Computed values

ScPd₄AlGa₂ (P4/mmm)
functional: DFT (PBEsol)
calculated E_g: 0.0 eV

LiTiRhPb (F4̄3m), at 2.5 GPa
functional: r2SCAN meta-GGA
lowest optical phonon frequency at Γ (imaginary shown as negative): 167.6 cm^-1
orientationally averaged electronic relative permittivity ε_r,∞: 20.84
mean long-wavelength refractive index: 4.565
extraordinary minus ordinary refractive index: 0.000